Calculated properties

rev-vdW-DF2 predicts that the band of the O-H stretch of hydrogen-bonded OH bonded to Si (2 modes per cell) at the reacting site before the step Hf-O-H* + TiCl4 → Hf-O-TiCl3* + HCl (earlier: HfCl4 binds at O-H and loses Cl as HCl, then H2O replaces the grafted group's Cl with OH, releasing HCl (three times)) on α-cristobalite SiO2(101) surface with 4.9 single silanol groups per nm² (1.6 nm² cell) (remark: such values missed their lab check in r2SCAN+rVV10) has a mean harmonic wavenumber weighted by IR intensity of 3206 cm⁻¹.